[r2SCAN+U] cesium manganese fluoride (Cs4MnF6) (#167): shortest Mn–F bond length = 2.15 Å, shortest Cs–F bond length = 2.89 Å
[r²SCAN] Ca-Mg-Cu compound Ca2Mg3Cu2 (#65): shortest Cu–Cu bond length = 2.48 Å, shortest Ca–Cu bond length = 2.94 Å, shortest Mg–Cu bond length = 2.99 Å, shortest Mg–Mg bond length = 3.22 Å
[r²SCAN] Mg2ZnAsN (#123): shortest Zn–N bond length = 2.00 Å, shortest Mg–N bond length = 2.13 Å, shortest Mg–As bond length = 2.92 Å
[r2SCAN+rVV10] CdF2·H2O (#36): shortest O–H bond length = 0.99 Å, shortest H–F bond length = 1.65 Å, shortest Cd–O bond length = 2.28 Å
[r2SCAN+rVV10] NaUO3Cl (#11): shortest U–O bond length = 1.82 Å, shortest Na–O bond length = 2.44 Å, shortest Na–Cl bond length = 2.85 Å
[r²SCAN] Ca-Pt-In compound Ca2PtIn (#38): shortest Pt–In bond length = 2.70 Å, shortest Ca–Pt bond length = 3.12 Å, shortest Ca–In bond length = 3.16 Å
[r²SCAN] Sr3Sn4 (Immm): shortest Sn–Sn bond length = 2.90 Å, shortest Sr–Sn bond length = 3.42 Å
[r²SCAN] lithium manganese protactinium selenide (Li3Mn2PaSe6) (#12): shortest Mn–Se bond length = 2.73 Å, shortest Li–Se bond length = 2.76 Å, shortest Pa–Se bond length = 2.77 Å
[r²SCAN] K3(CO3)F (#167): shortest C–O bond length = 1.30 Å, shortest K–F bond length = 2.58 Å
[r²SCAN] BaSrGe3 (Cmmm): shortest Ge–Ge bond length = 2.52 Å, shortest Sr–Ge bond length = 3.37 Å, shortest Ba–Ge bond length = 3.39 Å
[r²SCAN] Sc-Ni-Pt-Zn compound Sc4Ni2PtZn (#166): shortest Sc–Ni bond length = 2.77 Å, shortest Sc–Pt bond length = 2.78 Å, shortest Sc–Zn bond length = 2.80 Å
[r²SCAN] SnTaSe2 (P63/mmc): shortest Ta–Se bond length = 2.59 Å, shortest Sn–Se bond length = 2.95 Å